With HSE06, we obtain for Ba2Cu2ZrS5 (C2/m) a calculated direct band gap of 1.18 eV.
Calculations on Cs2HfS3 (Cmcm) with HSE06 yield a calculated direct band gap of 3.00 eV, a calculated density of 4.40 g/cc and a formation energy with respect to competing phases of -74 meV/atom.